According to LDA, Hf6Co4Cu5Au [Amm2] (at 4 GPa) has an average DOS within approximately ±0.4 eV of the Fermi level of 0.703 states/eV per atom. At the LDA level, Ti2NbAl9 [C2/m] (+2% isotropic strain within the (001) plane) shows an average DOS within approximately ±0.4 eV of the Fermi level of 0.361 states/eV per atom. According to HSE06, IrCo3Ni [Imm2] (-2% isotropic strain within the (010) plane) has an average DOS within approximately ±0.4 eV of the Fermi level of 0.429 states/eV per atom and a highest spin magnetic moment among all atomic sites of 2.174 Bohr magnetons. According to AM05, Pd5AuCu8 [Amm2] (pressurized to 10 GPa) has an average DOS within approximately ±0.4 eV of the Fermi level of 0.433 states/eV per atom. According to WC, BaSrCo4P8 [P4/mmm] (+3% biaxial strain in the (001) plane) has an average DOS within approximately ±0.4 eV of the Fermi level of 0.558 states/eV per atom. According to MS-PBEl, Ru3Pd3Al5In [Cmm2] has an average DOS within approximately ±0.4 eV of the Fermi level of 0.234 states/eV per atom. At the LDA level, In2AlP3 [Cmcm] shows an average DOS within approximately ±0.4 eV of the Fermi level of 0.437 states/eV per atom. According to PBEsol, Au2Pd2SnBi [Cmcm] has an average DOS within approximately ±0.4 eV of the Fermi level of 0.461 states/eV per atom.